First-principles data

crystal & space group & system & theory & remark & result \\
\hline
nickel monoaluminide & Pm$\bar{3}$m & boron atoms randomly occupying aluminum lattice sites, mean over directions with stationary atoms, defect-to-lattice-site ratio 6.1:100, or 12% of the aluminum positions & LDA + Kubo-Greenwood on PBEsol geometries & many defects may have changed form on relaxing & ρ$_{res}$ 34.8 uOhm cm; ρ$_{res}$/c (c = defect concentration) 5.7 μΩ cm per % of sites \\
amorphous Ru48Si12O40 & - & melt-quenched, atoms at rest & r2SCAN + Kubo-Greenwood on PBEsol geometries & this method missed its lab check on glasses; the true value may be far higher, owing to localization; its elements have begun to separate, so it may depend on the cell's size; not fully relaxed; a learned potential made the glass & residual dc resistivity 343 uOhm cm \\